Calculated properties

intermetallic Cr2FeGa in F-43m / AM05 (remark: doubtful) / magnetic moment per atom 0.24 μB/atom
PtSnZrSe3Te3 in Cm, +1.6% biaxial strain in the (100) plane / r²SCAN+D3(BJ) / lattice parameter a 36.89 Å / cell parameter along the b axis 3.948 Å / unit-cell edge length c 6.823 Å / calculated density 6.970 g/cc / average distance from each atom to its closest neighbor 2.701 Å / minimum distance from Pt to its nearest neighbors 2.529 Å